Crystal, Symmetry, System, Method, Remark, Result
"(La, Nb) co-doped monoclinic Hf0.5Zr0.5O2 (P21/c) with 12.5% La and 12.5% Nb on the cation sites", -, "zero stress, one Hf12Zr12La4Nb4O64 special quasirandom structure (SQS)", r2SCAN+rVV10, not checked against measurements; the monoclinic phase is strongly distorted, BH 163 GPa; modulus of rigidity (Hill average) 65 GPa
interstitial N at the asymmetric 70° grain boundary (10 -6 -4 1)/(8 -6 -2 -9) in hcp Ru, -, "site ranked 118 of 130 from the most stable by a learned potential, 0.99 solute atoms per nm²", DFT-PBEsol, not checked against measurements, E_seg relative to the most stable site in bulk Ru (negative if bound) -0.03 eV
NiAl, Pm-3m, "in biaxial tension in (110), equal strains in the plane, free along its normal", DFT (r2SCAN), -, effective elastic constant of the slowest sound wave at a biaxial strain of 10% -0.6 GPa
H-covered Si(100)-(2×1) at 1 ML (one H per dimer atom), -, "reaction Si-H* + ZrCl4 → Si-ZrCl3* + HCl (ligand exchange on a hydrogen-ended surface), surface supercell of 1.18 nm²", r2SCAN+rVV10, -, "transition-state interatomic distance of the H–Cl bond made in the reaction 1.35 Å; transition-state interatomic distance of the Zr–Si bond made in the reaction 2.78 Å; R(Si-H) in the transition-state geometry, bond broken 2.30 Å; R(Zr-Cl) in the transition-state geometry, bond broken 2.81 Å; lower-bound estimate of the transition structure's imaginary frequency 233 cm^-1"
4H-SiC, -, "Ni_Si defect, 4H polytype, hexagonal silicon site, q = -1, 3 unpaired spins, without phonon-carrier scattering, defect density 1e20 cm⁻³, orientation-averaged", HSE06 (partly with r2SCAN force constants) + T-matrix and Boltzmann transport, "the same calculation in r2SCAN missed its lab check on dopants that give free carriers; leaves out scattering by the defect's spin or reorientation; from a small supercell, whose images affect the defect strongly", lattice thermal conductivity at 300 K with defect scattering from the mass difference only 291 W m⁻¹ K⁻¹
half-monolayer (2×1) phase of O in triply coordinated sites on Mo(110), -, "Cl atom (bonded to 3 Mo of the surface) of reacted MoOCl4 (split into Cl3MoO (on Mo and O) and Cl (on Mo)), θ = 0.89 nm⁻²", r2SCAN on r2SCAN+rVV10 geometries, other products may be lower, "net Bader charge of the chlorine atom in the ground state -0.53 e; final-state partial charge on Cl from Bader analysis, including the charge of the core hole -0.02 e; adsorbate's uptake of Bader electrons in response to core ionisation (overstates the charge transfer) 0.58"
neutral Zr atom interacting with a neutral Os atom in vacuum, -, lowest-energy electronic state found, scalar-relativistic r2SCAN, -, energy of the next electron configuration found above the lowest at 1.4 Å separation 0.71 eV; energy of the next electron configuration found above the lowest at 1.5 Å separation 0.79 eV; energy of the next electron configuration found above the lowest at 1.6 Å separation 0.93 eV; energy of the next electron configuration found above the lowest at 2 Å separation 0.96 eV
a-SiO2 (4.1 OH/nm²), -, "tetrakis(tert-butoxo)hafnium adsorbed on a full inhibitor layer of trimethoxy(propyl)silane (bound by Si(nPr)(OMe)3 + H* → SiC5H13O2* + CH4O; 2.8 per nm²), less one molecule per cell,, supercell area of 1.45 nm²", transition-state theory on HSE06-D3(BJ)//r2SCAN+rVV10, not checked against measurements; crowded by its periodic images; one patch of a glass that a learned potential made; the slab has a lower form; with estimated vibrations, kB T² d ln k_des/dT for molecular desorption at 250 °C 0.91 eV; log10(k_des/s⁻¹) for molecular desorption at 150 °C 10.0; log10(k_des/s⁻¹) for molecular desorption at 250 °C 12.1
Si at the Cu(111)/TiN(111) coincidence interface with N-terminated TiN, -, "most stable site, solute coverage 1 atom per 0.66 nm², 4:3 coincidence cell, 30° rotation, TiN strained -2.4% and -2.4%", DFT (r2SCAN), "an idealized interface, with no sites tried inside the TiN", minimum Si-N distance from the solute 1.76 Å; Bader charge of solute Si 0.88 e; volume of the Voronoi polyhedron around the Si solute 10.2 Å3
"Pca2₁ HfO2 with 18.8% Nd on cation sites, compensated by vacancies on 4.69% of O sites", -, "zero stress, one Hf26Nd6O61 special quasirandom structure (SQS)", DFT (LDA), not checked against measurements; the polar phase is strongly distorted, BH 218 GPa; modulus of rigidity (Hill average) 93 GPa
"adsorption system of C2H4 on hydroxylated Al2O3(0001) (α phase), 15.3 bridging OH nm^-2", -, molecularly adsorbed at 0.73 per nm², ωB97M-V//r2SCAN+rVV10, not checked against measurements, adsorption energy (negative if bound) -0.33 eV
tetragonal (P42/nmc) ZrO2 with Mg on 3.12% of the cation sites and compensating vacancies on 1.56% of the O sites, -, "clamped to the polar phase's (111) plane at +1% biaxial strain, in its own lowest orientation, one quasi-random Zr31MgO63 cell", DFT (LDA), the same calculation in r2SCAN+rVV10 missed its lab check, "orientationally averaged static dielectric constant, clamped cell 42.3; static relative permittivity perpendicular to the film plane, strain held fixed, 4-fold axis inclined about 55° to the normal 33.0; lowest principal static dielectric constant at constant strain 20.4; intermediate principal low-frequency dielectric constant at constant strain, ionic plus electronic 43.4; greatest principal value of the static relative permittivity tensor at zero strain change 63.1"
elementary step C2H5* → CH3* + CH2* on CoSi(100) with mixed Co/Si termination, -, -, r2SCAN+rVV10//rev-vdW-DF2, not checked against measurements; the slab's lower magnetic state isn't used, "energy change of the surface reaction, each species adsorbed on its own 0.21 eV"
CaAu, #63, "r2SCAN-relaxed structure, a < c < b", r2SCAN + Boltzmann transport with a constant relaxation time, this method missed its lab check on Hall coefficients for a constant mean free path; a component's sign depends on the scattering that is assumed, "low-field ordinary Hall constant at 295 K for a field applied along the a direction (positive if hole-like) -0.737 ×10⁻¹⁰ m³/C; ordinary Hall effect (OHE) coefficient in a weak b-axis magnetic field at 295 K (negative for electrons) 0.283 ×10⁻¹⁰ m³/C; RH (ordinary, B → 0, B ∥ c, T = 295 K, negative if electron-like) 0.464 ×10⁻¹⁰ m³/C; ordinary ⟨RH⟩ (295 K, B → 0, orientation average) 0.003 ×10⁻¹⁰ m³/C"
"dimerized Si0.5Ge0.5(100) (2×1) with one Cl at each end of every dimer, after O adsorption at an areal density of 3.3 atoms per nm²", -, "removal of one surface atom as SiO(g), cell area 1.23 nm²", r2SCAN+rVV10, "not checked against measurements; a rebuilt layer, which a real surface needn't reach; an upper bound; one random arrangement of the alloy", "ΔE_rem (minimum over sites found, any ligands supplied by the surface) 4.43 eV"
electron-impact fragmentation of WOF2 gas into the cation WOF⁺ and the atomic anion F⁻, -, -, B2GP-PLYP-D3(BJ)//ωB97X-D3(BJ), not checked against measurements, "Eth (thermochemical, 0 K) 11.53 eV"